Calculated properties

DFT (PBE) predicts that WAlN₂ [P3m1] has a volume per atom of 11.3 Å³ per atom. DFT (PBEsol) gives InOF [Fddd] ([100]–[010] shear strain: +4.5%) a minimum optical phonon frequency ω_min at the Γ point (imaginary modes negative) of -43.36 cm⁻¹. PBE+U gives MnGaS₂I [P2/m] (constrained to the MnGaSe₂I lattice) a largest atomic spin magnetic moment of 4.535 μ_B. PBE+D3(BJ) predicts that NbMoS₄ [Pm] has a formation energy per atom of -1.10 eV per atom. DFT (PBEsol) predicts that InGa₃N₄ [Cm] (-3% isotropic strain within the (100) plane) has a volume per atom of 11.8 Å³ per atom. rev-vdW-DF2 gives WMo₂N₃ [C2/m] (uniaxial [001] strain of +2.4%) a density of states N(E) averaged over approximately E_F ± 0.4 eV of 0.474 states/eV per atom. PET-MAD-S 1.6 (machine-learned potential) gives Ga₄AsP₃ [P-43m] (uniaxial [110] strain of +1.2%) an energy relative to the unstrained structure of 1.104 meV atom⁻¹ and a uniaxial tensile stress (negative in compression) of 1.409 GPa. PET-MAD-S 1.6 (machine-learned potential) predicts that Li₄CuInSn₂ [R-3m] (remark: without LO-TO splitting) has a highest Γ-point phonon frequency of 387 cm⁻¹. r2SCAN+D3(BJ)-ATM gives K₂S₃ [Cmc2₁] (remark: without LO-TO splitting) a highest Γ-point phonon frequency of 464 cm⁻¹. rigid-ion Morse (force field) predicts that ZrGeO4 [I-4m2] (remark: doubtful: it relaxed to a cell whose proportions differ from the given one's by over 8%) has a C44 of 60.74 GPa, a polycrystalline Poisson's ratio ν (Hill average) of 0.331, an aggregate compressional wave velocity V_P of 7.997 km s⁻¹, a shear sound speed (polycrystalline) of 4.020 km s⁻¹ and a Debye temperature from elastic constants of 581.1 K. rigid-ion Morse (force field) gives K2NiF4-type Sr₂ZrO₄ a minimum optical phonon frequency ω_min at the Γ point (imaginary modes negative) of 73.35 cm⁻¹. PET-OMAD-S (machine-learned potential) predicts that Mo6AgPt [Pm-3] has a B_0 of 254 GPa.